Computed values

compound & functional & remark & material density [g/cc] & elastic modulus (E) [GPa] & mean cation coordination number & mean bond length ⟨d⟩ [Å] & energy of formation from the elements [eV per atom] \\
\hline
a-ZnO-In2O3-SnO2-Ga2O3 (18.6 mol% SnO2, 16.1 mol% In2O3 and 8.1 mol% Ga2O3, balance ZnO) & r2SCAN+rVV10 & a learned potential made the glass & 6.237 & 113 & 4.97 & 2.051 & -1.72 \\